crystal & space group & case & theory & result \\
\hline
Pd$_2$AgZn & Fm$\bar{3}$m & pressure: 4 GPa & BEEF-vdW & lowest optical phonon frequency at Γ (imaginary shown as negative) 138.3 cm^-1 \\
In2Ga2AlAs5 & I-4m2 & +1.6% biaxial strain in the (001) plane, other dimensions held & PET-OMat-S (machine-learned potential) & lowest optical phonon frequency at Γ (imaginary shown as negative) 47.49 cm^-1 \\
aluminum sulfide & Imm2 & - & PET-OMAD-S (machine-learned potential) & lowest optical phonon frequency at Γ (imaginary shown as negative) 56.63 cm^-1 \\
Y$_2$AlInCl$_8$ & P$\bar{1}$ & - & r2SCAN+rVV10 & lowest optical phonon frequency at Γ (imaginary shown as negative) -105.3 cm^-1 \\
CaAlSbO & P6$_3$mc & - & PET-MAD-S 1.6+D3(BJ) (machine-learned potential) & lowest optical phonon frequency at Γ (imaginary shown as negative) 64.08 cm^-1; lattice thermal conductivity (κ$_{xx}$ + κ$_{yy}$ + κ$_{zz}$)/3 at 300 K 4.739 W/(m·K); κ$_L$ perpendicular to c at 300 K 4.845 W/(m·K); c-axis lattice thermal conductivity at 300 K 4.528 W/(m·K); average κ$_L$ at 300 K (isotopically pure) 4.759 W/(m·K) \\
ordered Mg$_{0.2}$Zn$_{0.8}$Se & I$\bar{4}$ & - & SevenNet-l3i5 (machine-learned potential) & lowest optical phonon frequency at Γ (imaginary shown as negative) 68.20 cm^-1 \\
RbAgSiF$_6$ & P312 & - & PBEsol & lowest optical phonon frequency at Γ (imaginary shown as negative) 15.83 cm^-1; average ε$_∞$ 2.008; long-wavelength index of refraction (isotropic average) 1.417; optical birefringence (extraordinary minus ordinary) -0.053 \\
K2ThBr6 & #162 & - & HSE06+D3(BJ) & lowest optical phonon frequency at Γ (imaginary shown as negative) -28.68 cm^-1 \\